{"formula": "Ti3S5Te", "sg": "P31m", "case": "on the lattice of Hf3S5Te", "xc": "vdW-DF-cx", "remark": "doubtful: the gap is so narrow that the bands may be inverted", "effective mass of electrons [m0]": 1.16}
{"formula": "AlB2-type PuB2", "sg": "P6/mmm", "case": "+1% uniaxial strain along [0001]", "xc": "HSE06", "remark": "not the ground state", "theoretical bandgap [eV]": 0.00}
{"formula": "Cd2Hg3S5", "sg": "R3m", "case": "+2.4% uniaxial strain along [1-100], other dimensions held", "xc": "PBEsol", "E_strained − E_unstrained [meV per atom]": 3.645, "longitudinal stress in uniaxial tension (+) or compression (−) [GPa]": 2.087}
{"formula": "NbFeBiSrO6", "sg": "R3", "xc": "TASK", "largest atomic spin magnetic moment [μ_B]": 3.744}
{"formula": "CS2 (carbon disulfide)", "sg": "Pbcn", "xc": "rVV10", "atomic volume [Å³ per atom]": 25.1}
{"formula": "LuGaO3", "sg": "Imma", "xc": "HSE03", "theoretical bandgap [eV]": 5.06}
{"formula": "AlGaAs2", "sg": "P3m1", "xc": "r2SCAN", "atomic volume [Å³ per atom]": 22.8}
{"formula": "SnHgCu2SSe3", "sg": "Cm", "xc": "r2SCAN", "lattice parameter a [angstrom]": 8.193, "unit-cell parameter b [angstrom]": 8.203, "c [angstrom]": 6.981, "ρ_calc [g/cm^3]": 6.231, "mean NN distance [angstrom]": 2.400}
{"formula": "ZrY4N5", "sg": "I4/m", "xc": "r2SCAN", "incompressibility [GPa]": 187}
{"formula": "YTaO4 (yttrium tantalate)", "sg": "P-4m2", "case": "at 2.5 GPa", "xc": "SevenNet-0 (machine-learned potential)", "lowest zone-centre optic mode frequency (negative when imaginary) [cm-1]": -117.6}
{"formula": "Mg6SSeTe4", "sg": "P3m1", "case": "+1.12% shear strain between [0001] and [11-20]", "xc": "PBEsol", "effective mass of electrons [m0]": 0.23}
{"formula": "LuCo3CuC", "sg": "P6/mmm", "case": "+1.6% uniaxial strain along [0001]", "xc": "PBEsol", "atomic volume [Å³ per atom]": 11.6}
{"formula": "MnNi3La2Si4", "sg": "P-4m2", "xc": "HSE06", "atomic volume [Å³ per atom]": 16.8}
{"formula": "PdSi (palladium monosilicide)", "sg": "F-43m", "xc": "PET-OMat-S (machine-learned potential)", "energy difference ΔE with respect to the Pnma phase [meV per atom]": 471.2}
{"formula": "Sr2Cu2O5", "sg": "Pbam", "case": "+2.4% uniaxial strain along [100]", "xc": "r2SCAN", "electronic density of states near the Fermi level (within about 0.4 eV) [states/eV per atom]": 0.464, "E_strained − E_unstrained [meV per atom]": 2.973, "longitudinal stress in uniaxial tension (+) or compression (−) [GPa]": 3.244}
{"formula": "InBN2", "sg": "P3m1", "case": "on the lattice of GaBN2", "xc": "r2SCAN", "hole eff. mass (directional harmonic avg.) [m0]": 0.657}